{"formula": "Si2N2O glass", "case": "reaction Si-N + H2S → Si-SH + H-N of one molecule with one Si-N bond, transition state (‡), representative 1.75 Å Si–N bond, Si with 1 O and 3 N, departing N with 3 Si at 87° and 134° to the bond", "xc": "r2SCAN+rVV10", "remark": "a learned potential made the glass; the attacked bond doesn't fully break", "QTAIM charge of the attacked Si center [e]": 3.09, "QTAIM charge of the leaving N atom [e]": -2.09, "net Bader charge on the reacting molecule's S [e]": -0.40, "Bader charge of the transferred hydrogen [e]": 0.31}
{"formula": "amorphous hydrogenated silicon carbonitride (a-SiCN:H) containing 21 at.% hydrogen (Si46N32C26H28 model)", "case": "reaction Si-H + HBr → Si-Br + H2 of one molecule with one Si-H bond, at one 1.5 Å bond picked as typical, with the attacked Si bonded to H at 1.50, C at 1.78, C at 1.82 and C at 1.97 Å, and the leaving H to 1 Si, with the molecule beside it, before it reacts", "xc": "r2SCAN+rVV10", "remark": "the glass is a bond-switching model", "QTAIM charge of the attacked Si center [e]": 2.76, "QTAIM charge of the leaving H atom [e]": -0.67, "net Bader charge on the reacting molecule's Br [e]": -0.28, "Bader charge of the transferred hydrogen [e]": 0.24}
{"formula": "organosilicate glass (SiCOH) with one methyl group to three Si (modelled as Si30C10O55H30)", "case": "reaction Si-CH3 + H2S → Si-SH + CH4 of one molecule with one Si-CH3 bond, at one 1.84 Å bond picked for a low transition state, with the attacked Si bonded to 3 O and 1 C, and the leaving C to 3 H and 1 Si at angles of 111°, 111° and 111° to the bond, with the molecule beside it, before it reacts", "xc": "r2SCAN+rVV10", "remark": "the glass is a bond-switching model", "QTAIM charge of the attacked Si center [e]": 3.16, "QTAIM charge of the leaving C atom [e]": -0.75, "net Bader charge on the reacting molecule's S [e]": 0.05, "Bader charge of the transferred hydrogen [e]": -0.01}